[B3LYP-D4/C-PCM] first transition state (TS1) in the aqueous reaction of F⁻ with Sn(OH)3-OSn(OH)3 (SnO2 model cluster, Sn-O scission), 6 further explicit waters, etchant at 1 mol/L, a path on which the metal first binds the new group; at this point: Sn-F forms: Sn-O distance (bond to the leaving group) = 2.141 Å, magnitude of the imaginary frequency = 52 cm-1, Sn-F distance (forming bond) = 3.145 Å, angle between the forming bond and the bond to the leaving group = 90 degrees
[B3LYP-D4/C-PCM] transition state 2 of the aqueous-phase SnF3-OSn(OH)3 + HCl reaction (Sn–O scission, cluster model of SnO2), 3 further explicit waters, etchant at 1 mol/L, its parts already together, a path on which the metal first binds the new group; at this point: Sn-O breaks: Sn-O distance (bond to the leaving group) = 3.399 Å, magnitude of the imaginary frequency = 62 cm-1
[B3LYP-D4/C-PCM] first transition state in the aqueous cleavage of the Sn-O bond of SnF3-OSi(OH)3 (a cluster model of a silicate of Sn) by HF2⁻, 3 further explicit waters, etchant at 1 mol/L, a path on which the metal first binds the new group; at this point: Sn-F forms: Sn-O distance (bond to the leaving group) = 1.988 Å, magnitude of the imaginary frequency = 114 cm-1, Sn-F distance (forming bond) = 2.506 Å, angle between the forming bond and the bond to the leaving group = 85 degrees